Computed values

CuCrSnSe<sub>4</sub> (space group Imma, no. 74) by HSE06 hybrid DFT → computed direct gap E<sub>g</sub>^dir 0.56 eV, computed E<sub>g</sub> (with SOC) 0.50 eV; vs measured: CuCrSnSe4 (cubic, Fd-3m): band gap 0.5 eV